Computed values

Calculations on Cu1 P1 Sr1 [P-6m2, #187] with PET-OMat-S (machine-learned potential) yield an elastic constant C44 of 34.96 GPa, a Poisson's ratio (Hill average) of 0.194, a longitudinal speed of sound in a polycrystal of 5.143 km/s, a transverse speed of sound in a polycrystal of 3.168 km/s and an elastic Debye temperature of 377.1 K.

With r2SCAN+D3(BJ)-ATM, we obtain for the (010) surface of Ag2GeTe3 [Cmc21] (11.4 Å film) an ionization potential of 5.13 eV.

Calculations on Al1 Hf1 Pd5 [P4/mmm, #123] with r2SCAN+rVV10 (remark: doubtful) yield a density of states within about 0.4 eV of the Fermi level of 0.184 states/eV per atom.

Calculations on In4Sn [P4/nbm] with r2SCAN meta-GGA yield a calculated band gap of 0.00 eV.

With DFT-LDA, we obtain for As_Te (site 1 of 4) in Al3 In1 Te4 [P63mc, #186] (1 out of 24) (remark: doubtful: the moment doesn't fit the electron count, so bands are partly filled on this k-mesh) a net spin moment of the cell of 0.556 μB and a largest spin moment on one atom of 0.128 μB.

Calculations on In1 Pd2 Th2 [P4/mbm, #127] with PET-MAD-S 1.6 (machine-learned potential) yield a lowest optical phonon at the zone centre (negative if imaginary) of 59.77 cm⁻¹.

Calculations on S substituting for N (site 2 of 2) in Zr4AuN3 [P63/mmc] (1 in 18) with HSE06 hybrid DFT yield a density of states within about 0.4 eV of the Fermi level of 0.320 states/eV per atom.

Calculations on SrRhF6 [R-3m] with CHGNet 0.3.0 (machine-learned potential) yield a volume of 13.7 Å³/atom.